Computed values

- Rh_i in amorphous La2Si2O7, q = 0, average of the lowest-energy sites of the cells: PBEsol on r2SCAN geometries (remark: not checked against measurements; a learned potential made the glass) solution energy relative to bulk Rh 2.59 eV, solution energy relative to a free Rh atom -4.09 eV
- trimolybdenum silicide (Pm-3n), lithium-for-molybdenum substitution, element-rich limits at μi = μi(pure element) or where a vacancy formation energy reaches zero, other compounds neglected: optB86b-vdW on r2SCAN geometries (remark: not checked against measurements) Li impurity formation energy in the Mo-rich limit, referenced to bulk Li 1.14 eV, Li impurity formation energy in the Si-rich limit, referenced to bulk Li 0.73 eV